formula  symmetry  system  functional  remark  result
chalcopyrite CuInS2  I-42d  Te substituting for Cu, 1 in 8  r²SCAN  -  unit-cell parameter a 5.580 angstrom; c-axis lattice parameter 11.29 angstrom; doped-site bond distance d_avg, averaged over the 4 nearest neighbours 2.848 angstrom; ΔV/V (per-atom volumes) 3.537 %
FeIr3  Pm-3m, no. 221  point defect Mo_Fe, doped with 25% molybdenum  PBEsol  -  unit-cell parameter a 3.798 angstrom; doped-site bond distance d_avg, averaged over the 12 nearest neighbours 2.695 angstrom
CABB  Fm-3m, no. 225  point defect Sb_Bi, 1 in every 4 substituted  PBEsol  -  substitution energy 0.42 eV
Ga5AlAs4Sb2  P3m1  Si substituting for Sb (next to 4 Ga), 1 in 8  HSE06  -  calculated largest energy gap near the Fermi level 0.429 eV; calculated occupied-unoccupied gap 0.000 eV
Rb2AsOF5  I4mm, no. 107  (100) surface plane, d_slab = 11.8 Å  r²SCAN  -  calculated VBM–CBM gap 4.11 eV
BeZn2TeSe2  Cm, no. 8  -  mBEEF  -  orientationally averaged effective hole mass (harmonic average) 0.350 m_0
Pd3Tl2Se2  R-3m, no. 166  point defect S_Se, 1 in every 8 substituted  LAK  doubtful: it includes the strain energy of another functional's geometry  substitution energy -0.15 eV
ordered In0.125Ga0.875P  Amm2, no. 38  point defect V_P[0] (site 2 of 4), periodic cell with 32 atoms  PBEsol  -  mean outward NN displacement Δr around the defect -0.153 angstrom; maximum host-atom displacement Δr_max 0.797 angstrom
ZrCu7Al5  C2, no. 5  point defect V_Al[0] (next to 6 Al, 7 Cu and 1 Zr), periodic cell with 26 atoms  PBEsol  -  DOS near EF (about ±0.4 eV) 0.383 states/eV per atom
niobium(IV) oxide  P-1, no. 2  (010) surface plane, d_slab = 8.6 Å  r²SCAN  doubtful  work function Φ 4.63 eV
MgTi3O6  R-3, no. 148  -  SevenNet-l3i5 (machine-learned potential)  -  mean atomic volume 11.1 Å³ per atom
Pd4Ag5  I4/mmm, no. 139  -  PET-OMAD-S (machine-learned potential)  -  Hill shear modulus 45.64 GPa; Young's modulus (Voigt–Reuss–Hill average) 123.9 GPa; c11 219.1 GPa; c12 86.27 GPa; c13 129.8 GPa; c33 175.7 GPa